At the PBEsol level, scheelite ZrGeO4 shows a bulk modulus K of 224 GPa. Experimentally, ZrGeO4 (I41/a) has a bulk modulus of 238 GPa.
At the PBEsol level, the chromium chloride CrCl3 (space group R-3c) (on the lattice of MoCl3) shows a lowest optical phonon frequency at Γ (imaginary shown as negative) of 108.8 cm⁻¹.